Task: estimate the DFT-r2SCAN result for AgTlGeF6 [P312, trigonal].
Answer: theoretical smallest direct gap 3.636 eV

In the lab, unstrained Cu2HgGeS4 (high-temperature orthorhombic, Pmn21) shows a band gap of 1.6 eV.
Task: estimate the PBE0 result for stannite Cu2HgGeS4 [I-42m] (-2.25% uniaxial strain along [110]).
Answer: theoretical smallest direct gap 1.918 eV, energy relative to the unstrained cell 2.908 meV/atom and uniaxial stress, positive in tension -2.040 GPa

Task: estimate the DFT-r2SCAN result for Ag3As11 [Cm] (-2% biaxial strain in the (001) plane).
Answer: theoretical smallest direct gap 0.673 eV

Q: What does revM11 give for AsSeCl [P3m1, trigonal]?
A: The theoretical smallest direct gap is 5.972 eV.